- V2AlC (P63/mmc), MAX-phase structure, in tension along [10-10], other stresses relaxed: r2SCAN distance between the V-C neighbours that the load stretches most (at 12.5% tensile strain) 2.172 Å, distance between the V-C neighbours that the load stretches most (at 15% tensile strain) 2.221 Å, distance between the V-C neighbours that the load stretches most (at 17.5% tensile strain) 2.268 Å, distance between the V-C neighbours that the load stretches most (at 20% tensile strain) 2.319 Å, distance between the V-C neighbours that the load stretches most (at 22.5% tensile strain) 2.361 Å, distance between the V-C neighbours that the load stretches most (at 25% tensile strain) 2.408 Å